Computed values

Q: What does DFT (PBEsol) give for a neutral H interstitial defect in Ga9AgY2 (P4/mmm) (cell size N_atoms = 24)?
A: The density of states within about 0.4 eV of the Fermi level is 0.329 states/eV per atom.

Q: What does DFT (PBEsol) give for AlMn4Hf (F-43m)?
A: The density of states within about 0.4 eV of the Fermi level is 1.279 states/eV per atom, the spin polarisation near the Fermi level is 6.18 % and the largest spin moment on one atom is 0.125 μB.

Task: estimate the OFR2 result for Ti substituting for Si in TaSi2 (P3212) (1 in 18) (remark: doubtful: it includes the strain energy of another functional's geometry).
Answer: substitution energy 0.81 eV

Task: estimate the r2SCAN+rVV10 result for Pb substituting for In in In2Bi2Te5 (P-3m1) (1 in 8) (remark: doubtful).
Answer: density of states within about 0.4 eV of the Fermi level 0.330 states/eV per atom

Q: What does HSE06 hybrid DFT give for neutral antisite Mo on the Ir sublattice in ordered W0.5Mo0.5Ru2Ir (Amm2) (32-atom cell, chemical potentials of the pure elements) (remark: doubtful: it includes the strain energy of another functional's geometry)?
A: The defect formation energy is 1.59 eV.

Task: estimate the r2SCAN meta-GGA result for neutral antisite Ge on the Nb sublattice in half-Heusler IrNbGe (F-43m) (cell size N_atoms = 24).
Answer: net spin moment of the cell 0.901 μB and largest spin moment on one atom 0.058 μB

Q: What does MS-B86bl give for a (100) slab of Al4RhRu3 (I4/mmm) (d_slab = 10.5 Å)?
A: The work function is 4.67 eV.

Q: What does SCAN+rVV10 give for Y at the Sc position (site 1 of 2) in Al3GaSc2N6 (P4mm) (1 in every 8 substituted) (remark: doubtful: it includes the strain energy of another functional's geometry)?
A: The substitution energy is 1.92 eV.